crystal  symmetry  system  theory  remark  result
rhombohedral Mg3TeO6  R-3  Mg on the Te site, site 3a at 0 0 0  r²SCAN with HSE06 band edges  -  unpaired-spin count for q = -2 2; unpaired-spin count for q = -3 1; unpaired-spin count for q = -4 0.00
rhombohedral Na2Ta4O11  R-3c  Na on the Ta site, site 6b at 0 0 0  r²SCAN with HSE06 band edges  further charges may be stable  unpaired-spin count for q = 0 0.00; unpaired-spin count for q = -1 1; unpaired-spin count for q = -4 0.00
ZnTe  F-43m  H on Te's site  r²SCAN+rVV10 with HSE06 band edges  -  unpaired-spin count for q = +1 0.00; unpaired-spin count for q = -1 0.00; unpaired-spin count for q = -2 1; unpaired-spin count for q = -3 0.00
monoclinic ScVTe2O8  P21/c  Zr-on-Sc substitution  r²SCAN+rVV10 with HSE06 band edges  further charges may be stable  unpaired-spin count for q = +1 0.00; unpaired-spin count for q = 0 1
TiF4  Pnma  Nb on Ti's site, site 4c at 0.07 0.25 0.14  r²SCAN+rVV10 with HSE06 band edges  further charges may be stable  unpaired-spin count for q = +1 0.00; unpaired-spin count for q = 0 1
La2O2Te  I4/mmm  Te on O's site  r²SCAN with HSE06 band edges  -  unpaired-spin count for q = +2 0.00; unpaired-spin count for q = +1 1; unpaired-spin count for q = 0 0.00
rhombohedral Ca3WO6  R-3  O vacancy, site 18f at 0.03 0.19 0.4  r²SCAN with HSE06 band edges  further charges may be stable  unpaired-spin count for q = +2 0.00; unpaired-spin count for q = +1 1; unpaired-spin count for q = 0 0.00
rutile SnO2  P42/mnm  W-on-Sn substitution  r²SCAN with HSE06 band edges  further charges may be stable  unpaired-spin count for q = +2 0.00; unpaired-spin count for q = +1 1
olivine-type Mg2SiS4  -  Si on the S site, site 8d at 0.17 0.52 0.25  r²SCAN with HSE06 band edges  further charges may be stable  unpaired-spin count for q = +4 0.00; unpaired-spin count for q = +2 0.00; unpaired-spin count for q = +1 1; unpaired-spin count for q = 0 0.00; unpaired-spin count for q = -1 1; unpaired-spin count for q = -2 0.00
Zn4P6ON12  I-43m  N on Zn's site  r²SCAN with HSE06 band edges  -  unpaired-spin count for q = +2 1; unpaired-spin count for q = +1 0.00; unpaired-spin count for q = 0 1; unpaired-spin count for q = -1 0.00; unpaired-spin count for q = -2 1; unpaired-spin count for q = -3 0.00
orthorhombic CdSiAsP  I212121  As vacancy  r²SCAN with HSE06 band edges  further charges may be stable  unpaired-spin count for q = +3 0.00; unpaired-spin count for q = +1 0.00; unpaired-spin count for q = 0 1; unpaired-spin count for q = -1 0.00
Ca(N3)2  Fddd  O on N's site, site 32h at 0.03 0.31 1.0  r²SCAN with HSE06 band edges  -  unpaired-spin count for q = +1 0.00; unpaired-spin count for q = 0 1; unpaired-spin count for q = -1 0.00
monoclinic C2H9BKN  P21/c  H vacancy, site 4e at 0.1 0.54 0.23  r²SCAN+rVV10 with HSE06 band edges  further charges may be stable  unpaired-spin count for q = +1 0.00; unpaired-spin count for q = 0 1; unpaired-spin count for q = -1 0.00
tetragonal ZrGeO4  I41/a  Ge vacancy  r²SCAN with HSE06 band edges  -  unpaired-spin count for q = +2 0.00; unpaired-spin count for q = +1 1; unpaired-spin count for q = 0 0.00; unpaired-spin count for q = -1 1; unpaired-spin count for q = -2 0.00; unpaired-spin count for q = -4 0.00
orthorhombic SrZn2O3  Immm  Co-on-Zn substitution  r²SCAN with HSE06 band edges  further charges may be stable  unpaired-spin count for q = +2 3; unpaired-spin count for q = 0 3
AgZnPO4  P21  C on O's site, site 2a at 0.33 0.47 0.16  r²SCAN with HSE06 band edges  -  unpaired-spin count for q = +2 0.00; unpaired-spin count for q = +1 1; unpaired-spin count for q = 0 2; unpaired-spin count for q = -1 1; unpaired-spin count for q = -2 0.00
Sr3MgPtO6  R-3c  Mg on Pt's site  r²SCAN with HSE06 band edges  further charges may be stable  unpaired-spin count for q = 0 0.00; unpaired-spin count for q = -1 1; unpaired-spin count for q = -2 0.00
monoclinic BaAg2PdF6  C2/m  Sr-on-Ag substitution  r²SCAN with HSE06 band edges  further charges may be stable  unpaired-spin count for q = +1 0.00; unpaired-spin count for q = 0 1
AgSnO(PO4)  C2/c  F on O's site, site 4e at 0 0.08 0.25  r²SCAN with HSE06 band edges  -  unpaired-spin count for q = +1 0.00; unpaired-spin count for q = 0 1; unpaired-spin count for q = -1 0.00
monoclinic Sr6SeS5  C2/m  Se vacancy  r²SCAN+rVV10 with HSE06 band edges  further charges may be stable  unpaired-spin count for q = +2 0.00; unpaired-spin count for q = +1 1; unpaired-spin count for q = 0 0.00
Sr2Al2O5  Ima2  O vacancy, site 8c at 0.01 0.75 0.25  r²SCAN with HSE06 band edges  further charges may be stable  unpaired-spin count for q = +2 0.00; unpaired-spin count for q = +1 1; unpaired-spin count for q = 0 0.00
orthorhombic CaGa2S4  Fddd  Ga on the Ca site, site 8a at 0.12 0.12 0.12  r²SCAN with HSE06 band edges  -  unpaired-spin count for q = +1 0.00; unpaired-spin count for q = 0 1; unpaired-spin count for q = -1 0.00
gamma-TeO2  P212121  Cl-on-O substitution, site 4a at 0.17 0.25 0.22  r²SCAN with HSE06 band edges  -  unpaired-spin count for q = +1 0.00; unpaired-spin count for q = 0 1; unpaired-spin count for q = -1 0.00
tetragonal Y2Hf2O5Se2  I4/mmm  Zr-on-Y substitution  r²SCAN with HSE06 band edges  -  unpaired-spin count for q = +1 0.00; unpaired-spin count for q = 0 1; unpaired-spin count for q = -1 2
CuAu-ordered GaAs0.5P0.5  P-4m2  Mn-on-Ga substitution  r²SCAN with HSE06 band edges  -  unpaired-spin count for q = 0 4; unpaired-spin count for q = -1 5
monoclinic HfO2  P21/c  Mn interstitial  r²SCAN with HSE06 band edges  further charges may be stable  unpaired-spin count for q = +4 3; unpaired-spin count for q = +3 4; unpaired-spin count for q = +2 3; unpaired-spin count for q = -1 2; unpaired-spin count for q = -2 1
tetragonal zircon BiVO4  I41/amd  interstitial H  r²SCAN with HSE06 band edges  further charges may be stable  unpaired-spin count for q = +1 0.00; unpaired-spin count for q = 0 1
tetragonal ordered Mg0.25Hg0.25Zn0.5S  I-42m  Hg vacancy  r²SCAN with HSE06 band edges  further charges may be stable  unpaired-spin count for q = +2 0.00; unpaired-spin count for q = 0 0.00; unpaired-spin count for q = -1 1; unpaired-spin count for q = -2 0.00
monoclinic Cu2HgSiTe3Se  Cm  Si vacancy  r²SCAN+rVV10 with HSE06 band edges  further charges may be stable  unpaired-spin count for q = +2 0.00; unpaired-spin count for q = 0 0.00; unpaired-spin count for q = -3 1
triclinic Ba3Nb2O2(PO4)4  P-1  H interstitial  r²SCAN with HSE06 band edges  -  unpaired-spin count for q = +1 0.00; unpaired-spin count for q = 0 1; unpaired-spin count for q = -1 0.00
P-phase Cu2MoS4  -  interstitial Mo  r²SCAN+rVV10 with HSE06 band edges  -  unpaired-spin count for q = +2 2
tetragonal CuAlSnSe4  I-4  Co-on-Sn substitution  r²SCAN+rVV10 with HSE06 band edges  -  unpaired-spin count for q = +1 0.00; unpaired-spin count for q = 0 5; unpaired-spin count for q = -1 4; unpaired-spin count for q = -2 3